Relaxed structures from a DFT study of interstitial O near the interface of orthorhombic HfO2(100) on amorphous SiO2

They can include metastable forms and reference structures, such as a clean host or a free molecule. Learned potentials proposed many of the starting structures, and made any amorphous part.

A periodic cell (Hf50O175Si37, charge -2), relaxed in r2SCAN:
262
Lattice="11.2608 0 0 0.0512 11.2991 0 0 0 25.829" pbc="T T T"
O 9.664 7.994 0.006
O 11.181 10.21 0.035
O 6.722 1.08 0.121
O 2.892 6.017 0.146
O 4.948 7.643 0.224
O 7.254 8.864 0.224
O 9.292 1.923 0.275
O 0.364 6.788 0.311
O 4.883 4.171 0.374
O 2.46 10.926 0.374
Hf 2.392 1.843 0.943
Hf 9.082 4.142 0.93
Hf 1.111 4.99 0.982
Hf 3.557 9.321 1.129
Hf 11.266 8.581 1.221
Hf 5.878 2.812 1.327
Hf 4.63 5.872 1.305
Hf 6.82 10.691 1.257
Hf 10.428 0.616 1.43
Hf 8.201 7.406 1.391
O 4.227 1.622 1.745
O 8.767 10.732 1.718
O 10.864 3.73 1.826
O 6.57 6.207 1.861
O 1.878 8.416 1.88
O 0.953 1.095 2.421
O 7.667 3.344 2.367
O 1.991 3.396 2.393
O 5.314 10.058 2.381
O 8.874 5.606 2.548
O 9.88 7.914 2.55
O 3.163 5.576 2.614
O 6.466 1.034 2.691
O 4.174 7.875 2.674
O 10.986 10.201 2.682
O 0.72 6.134 2.935
O 7.469 8.684 2.915
O 5.278 4.052 2.983
O 3.026 10.666 2.977
O 9.778 1.662 3.074
Hf 4.608 0.522 3.589
Hf 0.234 2.864 3.61
Hf 7.074 5.116 3.629
Hf 2.451 7.299 3.656
Hf 9.215 9.667 3.74
Hf 7.933 1.848 3.991
Hf 3.375 4.042 3.966
Hf 10.275 6.297 4.028
Hf 5.649 8.581 3.994
Hf 1.276 10.857 3.97
O 3.393 1.919 4.359
O 10.265 4.243 4.499
O 5.848 6.491 4.489
O 1.288 8.77 4.481
O 8.123 11.15 4.488
O 0.51 1.301 4.978
O 7.312 3.569 4.989
O 9.596 8.091 5.024
O 5.056 10.339 4.978
O 2.776 5.814 5.107
O 1.624 3.563 5.182
O 8.424 5.881 5.2
O 10.69 10.364 5.237
O 6.156 1.348 5.268
O 4.005 8.038 5.3
O 7.138 8.962 5.504
O 9.153 2.067 5.736
O 4.44 4.046 5.674
O 0.21 6.509 5.708
O 2.442 11.043 5.708
Hf 2.326 1.81 6.236
Hf 0.089 8.622 6.239
Hf 6.852 10.928 6.249
Hf 9.018 4.124 6.291
Hf 4.704 6.168 6.292
Hf 10.342 0.676 6.573
Hf 8.072 7.527 6.613
Hf 3.622 9.614 6.611
Hf 5.839 2.931 6.689
Hf 1.403 5.128 6.656
O 6.263 4.968 6.885
O 4.117 1.678 7.127
O 1.869 8.491 7.12
O 8.692 10.857 7.135
O 10.867 3.993 7.155
O 6.18 7.255 7.27
O 0.852 1.181 7.545
O 5.417 10.177 7.527
O 9.913 7.952 7.631
O 3.221 5.634 7.714
O 7.782 3.308 7.804
O 8.639 5.747 7.807
O 11.068 10.208 7.777
O 6.532 1.124 7.927
O 1.995 3.394 7.907
O 4.048 8.137 8.048
O 0.753 6.199 8.348
O 7.652 8.754 8.361
O 3.075 10.826 8.354
O 9.796 1.666 8.468
O 5.22 3.612 8.617
Hf 6.854 5.104 8.839
Hf 9.292 9.794 8.847
Hf 4.741 0.648 8.902
Hf 0.183 2.877 8.905
Hf 2.447 7.385 8.924
Hf 10.134 6.415 9.149
Hf 5.761 8.549 9.098
Hf 1.259 10.81 9.124
Hf 7.913 1.906 9.339
Hf 3.401 3.983 9.384
O 5.6 6.453 9.662
O 1.21 8.757 9.672
O 10.25 4.328 9.795
O 3.494 1.901 9.999
O 8.288 11.211 9.993
O 0.687 1.234 10.066
O 5.232 10.379 10.077
O 9.574 8.176 10.22
O 2.707 5.799 10.284
O 7.254 3.708 10.414
O 8.377 5.97 10.37
O 10.715 10.383 10.363
O 6.158 1.422 10.595
O 1.583 3.532 10.616
O 3.862 8.135 10.649
O 6.928 8.837 10.948
O 11.249 6.547 10.989
O 4.588 4.246 11.12
O 2.281 10.79 11.136
O 9.091 2.205 11.168
Hf 0.104 8.653 11.421
Hf 2.166 1.531 11.502
Hf 9.001 4.275 11.452
Hf 4.447 6.357 11.464
Hf 6.678 10.851 11.575
Hf 9.88 0.396 11.669
Hf 1.216 5.266 11.83
Hf 8.203 7.535 11.809
Hf 5.898 3.011 12.086
O 6.372 6.317 12.157
O 1.751 8.184 12.347
Hf 3.317 9.401 12.285
O 10.809 3.98 12.481
O 0.255 1.466 12.585
O 8.394 10.966 12.57
O 2.982 5.783 12.841
O 9.87 8.144 12.882
O 10.946 10.298 12.931
O 3.455 1.024 12.975
O 8.773 5.772 12.964
O 5.128 10.332 12.998
O 6.086 1.227 13.098
O 1.897 3.251 13.238
O 7.467 3.756 13.22
O 4.607 7.661 13.24
Si 0.278 2.862 13.368
O 4.563 3.395 13.619
Si 6.104 7.171 13.581
O 7.29 8.217 13.558
Si 4.781 0.484 13.731
O 0.769 5.808 13.782
Si 10.304 9.254 13.999
Si 7.825 5.106 14.117
O 2.733 9.809 14.198
Si 2.249 6.079 14.323
Si 3.16 3.472 14.361
O 6.5 5.95 14.626
O 11.014 2.694 14.845
O 0.298 8.718 14.857
O 9.171 9.604 15.11
O 2.861 4.836 15.175
O 2.501 7.382 15.225
Si 1.883 8.884 15.181
O 4.766 0.636 15.374
O 2.84 2.309 15.462
O 8.728 4.947 15.456
O 0.399 0.29 15.945
Si 11.055 1.764 16.157
Si 4.096 1.789 16.325
O 9.492 7.345 16.429
O 5.037 3.123 16.506
O 9.502 1.557 16.569
Si 9.189 8.937 16.593
Si 9.405 5.755 16.688
O 1.808 9.496 16.713
O 10.807 5.02 17.049
Si 0.576 10.455 17.122
O 0.572 2.623 17.289
O 7.484 3.075 17.264
O 7.761 9.139 17.394
O 10.416 9.674 17.385
Si 6.021 3.57 17.701
Si 8.676 2.161 17.81
O 3.688 1.364 17.851
Si 11.065 3.798 18.094
O 6.073 5.146 18.109
O 8.615 5.552 18.073
O 0.839 0.01 18.472
O 8.031 0.939 18.636
O 9.708 3.083 18.668
Si 7.06 8.896 18.858
O 5.566 2.745 19.015
Si 7.319 5.79 18.964
O 5.448 9.051 19.151
Si 4.26 1.843 19.309
O 0.679 4.298 19.332
O 7.289 7.361 19.259
O 1.272 6.884 19.656
Si 8.414 0.078 19.943
O 7.784 9.919 19.882
Si 0.333 10.935 19.939
O 0.546 9.353 20.035
O 4.734 0.545 20.123
O 10.042 11.25 20.054
O 3.297 2.661 20.349
O 7.465 5.048 20.385
Si 1.167 5.422 20.351
O 3.079 8.716 20.379
Si 1.544 8.22 20.539
Si 4.686 8.777 20.58
O 2.644 5.101 20.888
O 0.999 0.459 21.108
O 7.94 0.896 21.225
O 5.083 4.356 21.172
O 5.196 7.426 21.312
Si 3.572 3.902 21.399
O 0.191 5.513 21.643
Si 4.692 0.181 21.706
Si 6.582 4.619 21.668
O 5.068 9.909 21.68
O 1.069 7.935 22.061
O 7.222 3.264 22.243
O 3.26 0.441 22.334
Si 7.234 1.669 22.418
Si 1.69 0.675 22.541
O 5.74 1.071 22.552
O 6.507 5.776 22.799
Si 0.462 6.617 22.812
Si 5.463 7.021 22.868
O 3.377 3.673 22.993
O 1.391 2.158 23.114
O 4.084 6.676 23.609
O 1.235 10.888 23.637
O 8.111 1.4 23.75
O 10.361 6.782 23.651
O 6.158 8.226 23.715
O 1.63 6.211 23.826
Si 2.51 2.862 24.113
Si 2.833 6.964 24.644
O 3.309 1.736 24.919
O 2.671 8.494 25.119
Si 7.922 1.926 25.249
Si 10.161 6.451 25.25
Si 5.86 8.687 25.226
Si 1.155 11.058 25.233
O 1.878 3.589 25.468
O 10.653 4.809 25.487
O 7.425 3.429 25.567
O 5.19 10.111 25.604
O 0.587 1.231 25.725
O 8.603 5.907 25.77

A periodic cell (Hf50O175Si37), relaxed in r2SCAN:
262
Lattice="11.2608 0 0 0.0512 11.2991 0 0 0 25.829" pbc="T T T"
O 11.139 10.252 0.016
O 6.696 1.093 0.131
O 2.855 6.035 0.164
O 4.921 7.658 0.2
O 9.258 1.933 0.298
O 0.317 6.778 0.317
O 7.225 8.864 0.255
O 4.832 4.152 0.429
O 2.428 10.935 0.372
Hf 2.398 1.855 0.928
Hf 9.054 4.139 0.946
Hf 1.068 4.965 0.925
Hf 3.535 9.317 1.073
Hf 11.238 8.6 1.165
Hf 6.799 10.706 1.245
Hf 4.607 5.898 1.278
Hf 10.419 0.639 1.424
Hf 5.866 2.803 1.352
Hf 8.188 7.402 1.392
O 8.751 10.722 1.736
O 4.217 1.595 1.763
O 10.844 3.716 1.835
O 6.547 6.192 1.857
O 1.842 8.428 1.867
O 0.941 1.113 2.437
O 7.664 3.343 2.417
O 1.995 3.413 2.4
O 5.321 10.06 2.393
O 9.888 7.923 2.532
O 8.85 5.613 2.568
O 4.154 7.899 2.621
O 6.462 1.031 2.713
O 3.227 5.581 2.664
O 10.995 10.212 2.655
O 0.721 6.115 2.933
O 5.285 3.967 3.046
O 7.479 8.641 2.976
O 3.016 10.666 2.995
O 9.759 1.641 3.108
Hf 4.593 0.509 3.586
Hf 0.239 2.861 3.604
Hf 7.016 5.117 3.636
Hf 2.419 7.321 3.578
Hf 9.233 9.7 3.687
Hf 7.911 1.848 4.015
Hf 3.388 4.032 3.976
Hf 10.278 6.289 3.991
Hf 5.635 8.56 3.962
Hf 1.263 10.863 3.958
O 3.415 1.926 4.403
O 5.731 6.46 4.439
O 10.262 4.24 4.514
O 1.255 8.763 4.473
O 8.088 11.113 4.507
O 0.5 1.305 5.003
O 9.596 8.114 5.009
O 5.052 10.322 5.003
O 7.249 3.596 5.07
O 2.688 5.822 5.098
O 1.631 3.549 5.198
O 8.406 5.874 5.211
O 3.91 8.073 5.219
O 10.682 10.369 5.227
O 6.144 1.323 5.297
O 7.032 8.876 5.605
O 4.503 4.137 5.716
O 0.15 6.513 5.731
O 2.427 11.034 5.717
O 9.117 2.061 5.761
Hf 2.296 1.803 6.249
Hf 4.424 6.273 6.209
Hf 0.121 8.638 6.229
Hf 9.023 4.115 6.289
Hf 6.841 10.88 6.257
Hf 8.249 7.535 6.537
Hf 10.327 0.656 6.58
Hf 3.634 9.642 6.602
Hf 5.817 2.877 6.667
Hf 1.319 5.108 6.66
O 6.32 6.909 6.965
O 4.114 1.672 7.141
O 6.128 5.477 7.106
O 1.908 8.498 7.12
O 8.672 10.799 7.137
O 10.848 3.983 7.179
O 0.833 1.154 7.571
O 9.957 7.949 7.643
O 5.406 10.177 7.6
O 3.128 5.612 7.692
O 7.655 3.393 7.761
O 8.626 5.755 7.824
O 11.033 10.201 7.783
O 6.52 1.127 7.932
O 1.971 3.367 7.91
O 4.187 7.968 7.877
O 7.572 8.631 8.322
O 9.752 1.699 8.44
O 0.753 6.207 8.365
O 3.075 10.774 8.366
O 5.229 3.717 8.524
Hf 4.735 0.639 8.927
Hf 0.178 2.859 8.934
Hf 2.486 7.39 8.885
Hf 9.236 9.737 8.857
Hf 6.933 5.097 9.018
Hf 1.235 10.791 9.131
Hf 10.152 6.389 9.169
Hf 5.715 8.64 9.209
Hf 7.91 1.887 9.338
Hf 3.399 3.985 9.354
O 5.685 6.532 9.63
O 1.211 8.734 9.645
O 10.242 4.31 9.807
O 8.245 11.197 9.949
O 3.492 1.913 9.973
O 0.636 1.214 10.098
O 9.561 8.136 10.213
O 5.172 10.399 10.175
O 2.725 5.8 10.254
O 10.686 10.341 10.348
O 8.387 5.926 10.412
O 7.28 3.659 10.451
O 3.885 8.144 10.528
O 6.149 1.421 10.601
O 1.592 3.523 10.611
O 6.952 8.872 10.949
O 11.249 6.524 11.003
O 4.641 4.269 11.059
O 2.268 10.794 11.117
O 9.121 2.178 11.165
Hf 4.453 6.364 11.425
Hf 0.126 8.624 11.417
Hf 2.173 1.528 11.506
Hf 9.033 4.239 11.513
Hf 6.708 10.883 11.624
Hf 9.956 0.39 11.676
Hf 1.244 5.259 11.839
Hf 8.212 7.528 11.831
Hf 5.895 3.009 12.119
O 6.37 6.318 12.138
O 1.814 8.166 12.275
Hf 3.345 9.43 12.272
O 10.837 3.969 12.5
O 0.294 1.46 12.613
O 8.442 10.981 12.555
O 3.028 5.772 12.823
O 3.492 1.013 12.938
O 9.88 8.141 12.871
O 10.987 10.27 12.919
O 8.77 5.771 12.985
O 5.163 10.329 13.03
O 6.109 1.226 13.116
O 1.916 3.259 13.242
O 7.47 3.76 13.225
O 4.611 7.697 13.155
Si 0.305 2.856 13.403
O 7.283 8.222 13.543
O 4.561 3.401 13.598
Si 6.092 7.179 13.558
Si 4.797 0.481 13.752
O 0.814 5.826 13.765
Si 10.332 9.238 14.003
Si 7.81 5.114 14.14
O 2.726 9.825 14.144
Si 2.296 6.091 14.311
Si 3.172 3.478 14.376
O 6.467 5.959 14.604
O 0.336 8.675 14.821
O 11.018 2.688 14.864
O 9.201 9.589 15.107
O 2.891 4.851 15.172
O 2.573 7.406 15.18
Si 1.911 8.889 15.159
O 4.763 0.642 15.381
O 2.848 2.308 15.454
O 8.697 4.953 15.476
O 0.4 0.282 15.945
Si 11.046 1.749 16.18
Si 4.097 1.796 16.342
O 9.5 7.337 16.421
O 5.031 3.135 16.504
O 9.491 1.543 16.577
Si 9.207 8.928 16.602
Si 9.404 5.752 16.707
O 1.841 9.504 16.677
O 10.802 4.998 17.038
Si 0.603 10.446 17.12
O 0.567 2.606 17.306
O 7.476 3.078 17.25
O 7.783 9.143 17.401
O 10.453 9.649 17.374
Si 6.02 3.58 17.704
Si 8.659 2.16 17.813
O 3.682 1.367 17.856
Si 11.056 3.788 18.101
O 6.082 5.154 18.112
O 8.625 5.558 18.094
O 0.936 11.277 18.472
O 7.994 0.953 18.643
O 9.694 3.079 18.668
Si 7.066 8.904 18.866
O 5.559 2.752 19.012
Si 7.321 5.799 18.978
O 5.452 9.056 19.149
Si 4.256 1.848 19.315
O 0.671 4.294 19.332
O 7.294 7.37 19.268
O 1.248 6.886 19.659
Si 8.414 0.091 19.939
O 7.786 9.93 19.891
Si 0.334 10.935 19.931
O 10.047 11.28 19.991
O 4.732 0.55 20.126
O 0.521 9.354 20.073
O 3.289 2.666 20.35
Si 1.151 5.422 20.349
O 7.464 5.059 20.4
O 3.066 8.715 20.362
Si 1.533 8.218 20.544
Si 4.673 8.777 20.568
O 2.626 5.108 20.898
O 0.994 0.472 21.098
O 7.975 0.902 21.24
O 5.074 4.373 21.155
O 5.176 7.423 21.309
Si 3.567 3.912 21.389
O 0.173 5.503 21.642
Si 4.688 0.176 21.705
Si 6.569 4.623 21.669
O 5.044 9.902 21.68
O 1.084 7.916 22.076
O 3.26 0.452 22.344
O 7.197 3.265 22.25
Si 7.233 1.671 22.412
Si 1.688 0.685 22.523
O 5.75 1.049 22.553
O 6.477 5.771 22.814
Si 0.445 6.605 22.805
Si 5.443 7.023 22.86
O 3.391 3.68 22.99
O 1.394 2.164 23.113
O 4.06 6.695 23.617
O 10.341 6.771 23.647
O 1.221 10.908 23.631
O 6.153 8.226 23.71
O 8.099 1.421 23.762
O 1.594 6.192 23.849
Si 2.518 2.866 24.093
Si 2.801 6.962 24.635
O 3.311 1.75 24.929
O 2.626 8.493 25.127
Si 10.126 6.446 25.235
Si 5.853 8.694 25.21
Si 1.128 11.089 25.217
Si 7.894 1.941 25.252
O 1.872 3.595 25.45
O 10.617 4.791 25.484
O 7.393 3.439 25.608
O 5.178 10.119 25.599
O 0.575 1.261 25.739
O 8.582 5.905 25.787
O 9.629 7.998 25.816

A periodic cell (Hf50O175Si37, charge +1, net moment 1 μB), relaxed in r2SCAN:
262
Lattice="11.2608 0 0 0.0512 11.2991 0 0 0 25.829" pbc="T T T"
O 9.61 7.999 0.012
O 6.679 1.098 0.12
O 2.853 6.03 0.139
O 11.127 10.242 0.057
O 4.915 7.642 0.174
O 9.244 1.911 0.323
O 0.308 6.787 0.338
O 7.204 8.852 0.288
O 4.825 4.133 0.419
O 2.416 10.92 0.371
Hf 2.385 1.839 0.942
Hf 9.066 4.13 0.944
Hf 1.072 4.969 0.927
Hf 3.501 9.276 0.984
Hf 11.191 8.597 1.218
Hf 6.776 10.717 1.231
Hf 5.851 2.783 1.34
Hf 4.587 5.88 1.256
Hf 8.17 7.391 1.41
Hf 10.388 0.604 1.456
O 4.207 1.569 1.786
O 10.862 3.723 1.845
O 8.708 10.699 1.78
O 6.519 6.203 1.865
O 1.809 8.465 1.875
O 5.275 10.05 2.347
O 7.643 3.341 2.402
O 2.008 3.378 2.435
O 0.932 1.069 2.451
O 3.183 5.55 2.626
O 8.835 5.588 2.573
O 4.087 7.852 2.55
O 9.835 7.912 2.571
O 6.459 1.011 2.719
O 10.93 10.197 2.728
O 0.708 6.13 2.935
O 5.276 3.938 3.041
O 9.763 1.668 3.109
O 7.432 8.61 3.069
O 3.016 10.667 3.076
Hf 4.587 0.507 3.603
Hf 0.266 2.833 3.597
Hf 6.999 5.086 3.622
Hf 2.37 7.291 3.581
Hf 5.512 8.521 3.823
Hf 9.157 9.646 3.803
Hf 7.918 1.863 3.99
Hf 3.415 4.06 3.994
Hf 10.258 6.263 4.002
Hf 1.245 10.822 3.975
O 5.612 6.375 4.375
O 3.466 1.955 4.453
O 10.301 4.206 4.522
O 1.224 8.739 4.497
O 8.108 11.193 4.555
O 0.507 1.269 5.023
O 9.607 7.997 5.049
O 5.192 10.286 5.026
O 7.266 3.585 5.066
O 2.733 5.811 5.098
O 1.665 3.531 5.214
O 8.421 5.787 5.193
O 3.863 8.083 5.181
O 6.093 1.398 5.283
O 10.639 10.32 5.302
O 6.578 8.143 5.627
O 4.594 4.234 5.749
O 0.186 6.478 5.737
O 2.494 11.036 5.722
O 9.119 2.039 5.776
O 7.567 9.19 5.813
Hf 4.565 6.335 6.223
Hf 2.318 1.79 6.253
Hf 9.09 4.059 6.277
Hf 0.09 8.579 6.253
Hf 6.832 11.089 6.322
Hf 10.334 0.644 6.605
Hf 1.381 5.104 6.635
Hf 8.159 7.281 6.636
Hf 3.691 9.643 6.586
Hf 5.829 2.948 6.667
O 6.403 6.042 7.101
O 1.938 8.538 7.138
O 4.122 1.725 7.205
O 10.914 3.949 7.175
O 8.64 10.918 7.255
O 0.856 1.128 7.59
O 7.636 3.434 7.731
O 3.169 5.649 7.671
O 9.909 7.935 7.673
O 5.466 10.219 7.668
O 8.801 5.657 7.845
O 4.305 7.949 7.814
O 11.003 10.173 7.818
O 2.009 3.376 7.923
O 6.494 1.205 7.958
O 0.794 6.241 8.349
O 7.517 8.45 8.367
O 3.107 10.761 8.37
O 9.77 1.77 8.453
O 5.252 3.92 8.467
Hf 2.518 7.399 8.831
Hf 9.194 9.704 8.843
Hf 0.207 2.892 8.933
Hf 6.934 5.192 8.911
Hf 4.723 0.648 8.957
Hf 1.241 10.804 9.107
Hf 10.221 6.418 9.201
Hf 7.929 1.929 9.331
Hf 3.424 4.035 9.33
Hf 5.708 8.671 9.271
O 5.681 6.592 9.671
O 1.25 8.733 9.691
O 10.344 4.366 9.867
O 3.535 1.954 9.989
O 8.226 11.208 9.964
O 0.64 1.23 10.101
O 2.739 5.818 10.233
O 9.594 8.157 10.248
O 5.047 10.422 10.344
O 10.672 10.361 10.333
O 7.294 3.698 10.403
O 8.411 5.957 10.385
O 3.862 8.171 10.505
O 6.17 1.442 10.596
O 1.625 3.521 10.615
O 0.098 6.612 11.032
O 6.971 8.935 10.957
O 2.261 10.84 11.045
O 4.653 4.297 11.055
O 9.121 2.202 11.152
Hf 4.465 6.376 11.422
Hf 0.116 8.706 11.413
Hf 2.176 1.562 11.492
Hf 9.021 4.267 11.495
Hf 9.982 0.433 11.664
Hf 6.776 10.942 11.651
Hf 1.236 5.227 11.824
Hf 8.216 7.535 11.823
Hf 5.915 3.04 12.075
O 6.388 6.325 12.133
Hf 3.555 9.606 12.075
O 1.93 8.366 12.345
O 10.828 3.969 12.509
O 0.299 1.466 12.617
O 8.488 11.04 12.594
O 3.006 5.802 12.786
O 3.507 0.875 12.892
O 9.879 8.164 12.851
O 10.999 10.275 12.916
O 8.783 5.788 12.971
O 6.129 1.258 13.101
O 4.637 7.727 13.109
O 5.25 10.327 13.114
O 1.912 3.242 13.243
O 7.471 3.786 13.199
Si 0.291 2.858 13.419
O 4.532 3.339 13.55
Si 6.105 7.197 13.549
O 7.303 8.232 13.533
Si 4.842 0.506 13.762
O 0.817 5.827 13.753
O 2.606 9.762 13.937
Si 10.311 9.249 13.998
Si 7.818 5.13 14.13
Si 2.302 6.08 14.289
Si 3.172 3.461 14.37
O 6.472 5.974 14.593
O 0.311 8.628 14.789
O 10.998 2.688 14.874
O 2.921 4.85 15.14
O 2.593 7.404 15.142
Si 1.88 8.852 15.084
O 9.207 9.606 15.117
O 4.764 0.663 15.383
O 2.837 2.298 15.448
O 8.704 4.955 15.459
O 0.39 0.295 15.941
Si 11.018 1.752 16.196
Si 4.087 1.81 16.355
O 9.507 7.334 16.399
O 5.008 3.155 16.499
O 9.468 1.536 16.596
Si 9.237 8.925 16.61
O 1.898 9.556 16.551
Si 9.404 5.751 16.699
O 10.798 4.994 17.035
Si 0.649 10.448 17.093
O 7.453 3.084 17.243
O 0.546 2.598 17.322
O 10.524 9.613 17.347
O 7.827 9.152 17.421
Si 6.002 3.596 17.705
Si 8.631 2.17 17.825
O 3.668 1.373 17.859
Si 11.039 3.791 18.112
O 6.069 5.171 18.104
O 8.611 5.563 18.075
O 1.027 11.222 18.462
O 7.955 0.979 18.67
O 9.669 3.095 18.67
Si 7.093 8.91 18.881
O 5.534 2.766 19.008
Si 7.316 5.804 18.972
O 5.476 9.065 19.151
Si 4.242 1.851 19.325
O 0.661 4.297 19.336
O 7.311 7.373 19.275
O 1.256 6.883 19.664
O 10.03 0.012 19.871
Si 8.443 0.098 19.933
O 7.82 9.934 19.902
Si 0.361 10.925 19.912
O 4.717 0.547 20.125
O 0.512 9.345 20.095
O 3.274 2.66 20.363
O 7.452 5.044 20.382
Si 1.14 5.422 20.359
O 3.073 8.713 20.353
Si 1.541 8.214 20.552
Si 4.682 8.774 20.562
O 2.604 5.095 20.927
O 0.99 0.458 21.103
O 5.065 4.359 21.165
O 8.056 0.876 21.271
O 5.189 7.417 21.295
Si 3.557 3.904 21.405
O 0.141 5.517 21.637
Si 4.688 0.168 21.704
Si 6.569 4.603 21.658
O 5.047 9.894 21.679
O 1.102 7.908 22.087
O 7.211 3.245 22.225
O 3.261 0.435 22.359
Si 7.26 1.653 22.404
Si 1.686 0.669 22.531
O 5.774 1.033 22.528
O 6.486 5.752 22.802
Si 0.431 6.606 22.806
Si 5.457 7.006 22.843
O 3.391 3.668 23.009
O 1.396 2.147 23.128
O 4.063 6.683 23.588
O 1.202 10.901 23.646
O 10.339 6.789 23.664
O 6.178 8.198 23.705
O 8.106 1.416 23.77
O 1.582 6.162 23.84
Si 2.516 2.853 24.108
Si 2.8 6.935 24.596
O 3.309 1.742 24.953
O 2.623 8.47 25.089
Si 10.123 6.455 25.25
Si 5.86 8.679 25.196
Si 1.101 11.085 25.231
Si 7.894 1.941 25.252
O 1.866 3.582 25.469
O 10.617 4.798 25.489
O 7.401 3.44 25.606
O 5.175 10.103 25.557
O 0.555 1.251 25.767
O 8.58 5.905 25.809
